interstitial H in the subsurface of Al-terminated Al₃Ti(110), 1.4 × 10¹⁴ H atoms/cm², most stable position in the 2.15–5 Å depth range / BEEF-vdW on rescaled rev-vdW-DF2 geometries (remark: the same calculation in rev-vdW-DF2 missed its lab check on pure metals) / hydrogen absorption energy E_abs referenced to gas-phase 1/2 H₂ (negative values are exothermic): 0.28 eV / ΔE relative to on-surface H: 0.28 eV
atomic chlorine incorporated interstitially just below the (0001)-oriented Ti surface, 1.9 × 10¹⁴ Cl atoms/cm², most stable position in the 2.15–4.3 Å depth range / r2SCAN+rVV10 on rescaled rev-vdW-DF2 geometries (remark: the same calculation in rev-vdW-DF2 missed its lab check on pure metals; magnetic, but relaxed without spin) / ΔE_abs = E(host + Cl) + ½ E(H₂, gas) − E(host) − E(HCl, gas): -0.29 eV / ΔE relative to on-surface Cl: 2.86 eV